Simulation summary

At the r2SCAN+rVV10 level, C₂H₈Mn₂N₂Se₂ (space group Pbca, orthorhombic) shows a ΔEf of -0.40 eV/atom.
According to DFT-r2SCAN, Zr6Bi2Sb (space group P-62m) has a ΔEf of -0.49 eV/atom.
At the DFT-r2SCAN level, Mg₃PdPt₂In₃ (space group P6̄2m, hexagonal) shows a ΔEf of -0.61 eV/atom.
At the DFT-r2SCAN level, Am₆ReO₁₂ (space group R3̄, rhombohedral) shows a ΔEf of -2.98 eV/atom.
At the r2SCAN+rVV10 level, Ba4Sb2F (space group I4/mmm) shows a ΔEf of -1.79 eV/atom.
At the r2SCAN+rVV10 level, Tl2Cu2AuBr6 (space group P-1) shows a ΔEf of -0.50 eV/atom.
At the DFT-r2SCAN level, BaSrNi₂As₄ (space group Amm2, orthorhombic) shows a ΔEf of -0.80 eV/atom.
At the DFT-r2SCAN level, HfAu₄Zn₂ (space group R3̄m, rhombohedral) shows a ΔEf of -0.28 eV/atom.
At the DFT-r2SCAN level, Ca₂Co₂Ni₁₅ (space group R3̄m, rhombohedral) shows a ΔEf of -0.03 eV/atom.
At the r2SCAN+rVV10 level, EuGdSe₂ (space group R3̄m, rhombohedral) shows a ΔEf of -2.21 eV/atom.
According to r2SCAN+rVV10, monoclinic dimethylarsinic acid (C₂H₇AsO₂) has a ΔEf of -0.48 eV/atom.
According to DFT-r2SCAN, MnIr₂Pt (space group P4/mmm, tetragonal) has a ΔEf of -0.28 eV/atom.
At the DFT-r2SCAN level, LaMgIn (space group Imma, orthorhombic) shows a ΔEf of -0.49 eV/atom.
According to r2SCAN+rVV10, Ba₆P₂NS (space group P2₁/c, monoclinic) has a ΔEf of -1.25 eV/atom.
At the DFT-r2SCAN level, Sc₄IrPd₂Ag (space group R3̄m, rhombohedral) shows a ΔEf of -0.82 eV/atom.
According to r2SCAN+rVV10, RbCaSnCl5 (space group C2/c) has a ΔEf of -2.04 eV/atom.